Crystal  Space group  Case  Method  Remark  Result
HfS2 (P-3m1) with 4.17% of the Hf sites occupied by Re (6.2×10²⁰ cm⁻³)  -  neutral impurities arranged periodically in the bulk layered host, at the pure host's r2SCAN+rVV10 lattice constants  r²SCAN+rVV10  not checked against measurements  average linear lattice expansion if the cell were free to relax -0.200 %; stress-free strain along c -0.025 %; stress-free strain perpendicular to c -0.287 %; fractional lattice constant change divided by dopant number density -3.22 Å3; calculated Eg(strained) − Eg(unstrained) for the dopant-induced lattice strain alone -0.021 eV
low-cristobalite SiO2(101) with 4.9 single silanol groups per square nanometre  -  reaction O-H* + SbCl3 → O-SbCl2* + HCl (first ligand exchange), periodic surface cell, 1.63 nm²  ωB97M-V//r²SCAN+rVV10  r2SCAN+rVV10 missed its lab check on barriers  activation energy from the adsorbed state 0.63 eV; energy of the transition state above the separated reactants -0.05 eV; ΔE‡_rev (referenced to an intermediate) 0.17 eV; overall energy barrier including desorption (largest rise from any state to a later one) 0.81 eV
ZrO2:(La,H) in the polar Pca2₁ phase, 6.25% cation-site La and 3.12% anion-site H  -  fully relaxed, one Zr30La2O62H2 SQS, uniform switching through the tetragonal P4_2/nmc structure  PBEsol  not checked against measurements  ferroelectric switching energy barrier 48.6 meV per formula unit; relative energy of the reversed state (initial state = 0, dopants not redistributed) 33.5 meV per formula unit; spontaneous polarisation along c, taken as half the switched charge 48.0 μC/cm2
interstitial H near the interface of amorphous HfO2 on monolayer WS2  -  0.4 Å into the monolayer WS2 from interface 1, bonded to 1 O at charge +1, bonded to 1 Hf at charge -1  TASK  one site in one model; a metastable level in HSE06; its depth differs with its charge; the same calculation in HSE06 missed its lab check  trap energy above the valence band of 1L WS2, 0/-1 transition 0.52 eV
amorphous phase of In-Ga-Zn-O with 5:1:3 cation stoichiometry  -  Zn atom (bonded to 5 O; to 4 O without the defect; 2.87 Å from the defect) at an O vacancy with one H 3.8 Å away (charge -1; as H on metal; the missing O was bonded to 1 Ga and 2 Zn; the metals nearest to the vacant site are In at 1.6 Å, In at 1.8 Å, Zn at 1.9 Å, Zn at 3.5 Å and In at 3.6 Å)  r2SCAN  such values missed their lab check; a learned potential made the glass; it may ionize in a larger cell; metals trap two of the electrons, and in HSE06 such forms are almost never as stable as charge +1  ⁶⁷Zn C_Q 17.3 MHz; quadrupolar asymmetry parameter ηQ 0.55
IrSi  #62  Ti_Ir center, chemical potentials bounded by the elemental phases or spontaneous vacancy formation, competing compounds not considered  optB86b-vdW on r²SCAN geometries  not checked against measurements  solution energy of Ti under Ir-rich conditions, relative to bulk Ti -0.14 eV; solution energy of Ti under Si-rich conditions, relative to bulk Ti -1.43 eV
amorphous In-Zn oxide (In:Zn = 1:2)  -  O atom (bonded to 2 In and 2 Zn; 3.57 Å from the defect) at an O vacancy with one H 2.4 Å away (charge -1; as H on metal; the missing O was bonded to 2 In and 2 Zn; the metals nearest to the vacant site are In at 1.8 Å, Zn at 2.2 Å, In at 2.4 Å, Zn at 2.4 Å and Zn at 3.5 Å)  LAK on r²SCAN geometries  such values missed their lab check; a learned potential made the glass; it may ionize in a larger cell; metals trap two of the electrons, and in HSE06 such forms are almost never as stable as charge +1  ¹⁷O quadrupole coupling C_Q (eQV_zz/h) -1.25 MHz
CrF3(01-12), fivefold site  -  reaction Cr* + 3 F* + 2 SiCl4(g) → Cr vacancy + CrFCl2(g) + 2 SiFCl3(g) at a top Cr atom (originally bonded to 5 F), 1.27 nm^2 surface supercell  RPBE//r²SCAN+rVV10  r2SCAN+rVV10 missed its lab check on which materials etch; includes a rearrangement of the surface  overall reaction energy, normalized per atom removed 1.99 eV
β-Ga2O3  C2/m  F on O's site next to Mg on Ga's site, charge +1, spin 1/2, on the O site with 3 Ga at a mean 1.91 Å and the Ga site with 6 O at a mean 2.00 Å, about C1 symmetry, nucleus: F with 1 Ga at 1.90 Å and 1 Mg at 2.11 Å, part of the defect, 3.1 Å from the atom with the most spin  PBEsol on HSE06 geometries  -  Voronoi spin population of the atom 0.000 electrons
rearranged a-Si3N4 slab with NH2 and NH species  -  one impact of a neutral 50 eV Ar atom, θ = 75°, impact parameters 0.93 Å to H at 0.8 Å below the top and 1.55 Å to N at 1.4 Å below the top, T = 0 K, depth z positive into the slab from the highest host atom, z < 0 above it  r²SCAN molecular dynamics  one trajectory, not a mean; a learned potential made the glass  distance from the impinging particle to its closest neighbor after 22.6 fs of simulation time 1.92 Å; distance from the impinging particle to its closest neighbor after 27.2 fs of simulation time 2.18 Å; distance from the impinging particle to its closest neighbor after 54.4 fs of simulation time 3.15 Å; distance from the impinging particle to its closest neighbor after 81.6 fs of simulation time 2.03 Å; distance from the impinging particle to its closest neighbor after 108.7 fs of simulation time 2.21 Å; distance from the impinging particle to its closest neighbor after 135.8 fs of simulation time 3.32 Å
amorphous phase of InGaZnO4  -  reaction Ga-O + NH3 → Ga-NH2 + H-O of one molecule with one Ga-O bond, at one 1.91 Å bond of the attacked GaO5 unit, selected for low transition-state energy, the leaving O bound to 2 Ga and 1 In at 104° and 105° from the bond  transition-state theory on r²SCAN+rVV10  not checked against measurements; a learned potential made the glass; other bonds change too; the search is unsure in glasses with a metal; includes the molecule's move from another atom, where it may react more easily; rough, as the saddle's unstable mode wasn't resolved; no tunnelling or back reaction  log10 of the rate constant in s⁻¹ from the pre-reaction complex at 400 °C 5.4; log10 of the rate constant in s⁻¹ from the pre-reaction complex at 900 °C 8.7
wurtzite GaN with Ca on 16.7% of the cation sites and Si on 16.7% of the cation sites  -  (0001) film at +2% biaxial strain, one quasi-random Ga32Ca8Si8N48 cell, uniform polarization reversal through the layered hexagonal structure  r²SCAN+rVV10  -  volume per cation at the transition state 22.83 Å3; c/a ratio in the transition-state geometry 1.470; calculated band-gap energy (at the transition state) 1.55 eV
gaseous BMe2(PH3)  -  name: dimethyl(phosphine)boron  binary-encounter-Bethe (BEB) theory on G0W0 levels//ωB97X-D3(BJ)  not checked against measurements  total ionisation cross section σ_ion for 50 eV electrons 14.3 Å²; total ionisation cross section σ_ion for 70 eV electrons 14.6 Å²; total ionisation cross section σ_ion for 100 eV electrons 13.7 Å²; total ionisation cross section σ_ion for 200 eV electrons 10.4 Å²; total ionisation cross section σ_ion for 500 eV electrons 5.85 Å²; total ionisation cross section σ_ion for 1000 eV electrons 3.49 Å²
Mg3CdTe4  #215  Cr_Mg center, atomically ordered alloy  r²SCAN+rVV10  -  shortest Cr–Te separation, defect charge +2 2.60 Å; displacement of Cr from the lattice site in charge state +2 0.02 Å; shortest Cr–Te separation, defect charge +1 2.67 Å; displacement of Cr from the lattice site in charge state +1 0.09 Å; shortest Cr–Te separation, defect charge 0 2.73 Å; displacement of Cr from the lattice site in charge state 0 0.02 Å
vacancy-compensated Ba-doped Pca2₁ HfO2, Ba on 6.25% of cation sites and vacancies on 3.12% of O sites  -  (111) film, +2% biaxial strain, one Hf30Ba2O62 SQS, lowest-barrier unconstrained switching path found, 32 f.u.  HSE06 on r²SCAN+rVV10 geometries  not checked against measurements  ferroelectric switching energy barrier 52.1 meV per formula unit
a-InGaO (In:Ga = 1:1)  -  In atom (neighbours O at 2.03, 2.08, 2.22 and 2.22 Å; H at 1.82 Å; nearest metal Ga at 2.92 Å; 1.82 Å from the defect) at an O vacancy holding one H (charge +1; as H on metal; the missing O was bonded to 3 In and 1 Ga; nearest metals In at 2.0 Å, In at 2.1 Å, Ga at 2.4 Å, In at 2.6 Å and In at 3.8 Å)  r²SCAN ΔSCF  not checked against measurements; a learned potential made the glass; without the cell's charged background, about 0.2 eV higher per unit of positive charge  core-electron binding energy shift ΔCEBE of In 3d from the In mean in the defect-free film 0.30 eV
N diffusion along the Σ9 (114)[1-10] symmetric tilt grain boundary in bcc Mo  -  -  r2SCAN  this method missed its lab check  segregation energy relative to the most stable site in bulk Mo (negative = favourable) -2.25 eV
Ir(CH2CCH2)(CO)3(a) → Ir(CO)3(a) + CH2CCH2(a) on Ir(111) precovered with 6.2 × 10¹⁴ CH3C/cm²  -  cell cross-section 1.61 nm^2  optB88-vdW//rev-vdW-DF2  the same calculation in rev-vdW-DF2 missed its lab check on clean surfaces' barriers; the clean surface's cell may differ in width  change in transition-state energy from the clean surface, with both energies relative to the gas 1.38 eV
InF3 (01-12) surface  -  ligand transfer F* + BBr3 → Br* + BFBr2, which hands Br to a top In atom (originally bonded to 6 F), 1.17 nm^2 surface supercell  rev-vdW-DF2//r²SCAN+rVV10  r2SCAN+rVV10 missed its lab check on barriers; no saddle was found  activation energy from the adsorbed state 0.31 eV
the reaction AlI3* → AlI2* + I* on Al-terminated Al3Ti(110) precovered with 3.6 CH3CH(CH3)O per nm²  -  1.4 nm² cell  harmonic transition-state theory on r²SCAN+rVV10//rev-vdW-DF2  the same calculation in rev-vdW-DF2 missed its lab check on clean surfaces' barriers; the layer rearranges into a higher form than its reference, and a lower one may exist; an adsorbed state may be short-lived; it may split as it lands; the saddle has no imaginary mode on a rigid slab; may be too fast, as any rise to the separated fragments isn't counted  log10 of the forward rate coefficient in s⁻¹ at 200 °C 11.9; log10 of the forward rate coefficient in s⁻¹ at 300 °C 11.8; log10 of the forward rate coefficient in s⁻¹ at 400 °C 11.8
Ge diffusion along the coincidence interface between Cu (111) and the Ta-terminated (0001) face of WC-type TaN  -  4:3 coincidence cell, rotation angle 30°, TaN strained by -0.6% and -0.6%  PBEsol  the same calculation in r2SCAN missed its lab check; an idealized interface; may depend on the cell's width  activation energy in the easiest direction minus the bulk value -0.83 eV; activation energy of the triple product sδD_gb minus that of bulk diffusion (easiest direction) -1.21 eV
alpha-Al2O3  #167  Pd_Al center, charge -2, spin 1/2, about C1 symmetry, nucleus: O with 3 Al at 1.75 to 1.87 Å and 1 Pd at 2.13 Å, 2.13 Å from the atom with the most spin  DD-PBE0 on HSE06 geometries  -  ¹⁷O A_iso -7.63 MHz; A_dip(¹⁷O) (A∥ = A_iso + 2A_dip) -3.14 MHz; nuclear quadrupole coupling constant of ¹⁷O 2.26 MHz; Voronoi spin population of the atom 0.013 electrons
a shorted capacitor of polar (Pca21) ZrO2 (001) between Al(111) electrodes  -  8 cation planes thick, fcc Al strained to fit the film, abrupt single-domain model, polarization counted from cubic fluorite  PBEsol with a finer k-mesh on r²SCAN+rVV10 geometries  the same calculation in r2SCAN+rVV10 missed its lab check; the electrode is strained by up to 6.5%; includes any change in the interface's bonding  n-type Schottky barrier for P away from the electrode relative to P toward it -0.21 eV
the gas-phase ligand exchange Ir(Me-amd)(CO)2 + SiH3N(CH3)2 → Ir(N(CH3)2)(CO)2 + SiH3N(C(CH3)(NCH3))(CH3)  -  Me-amd: N,N'-dimethylacetamidinate  ωB97X-D3(BJ)  -  reacting Ir-N bond length in reactant 1 2.08 Å; Mayer's bond order for the reacting iridium-nitrogen bond in the first-listed reactant 1.02; Hirshfeld partial charge on the Ir atom of the first reactant 0.06 e; second reactant's reacting Si–N bond length 1.72 Å; Mayer bond order in reactant 2 of the Si–N bond involved in the reaction 1.11; net atomic charge of Si in the second reactant from Hirshfeld analysis 0.34 e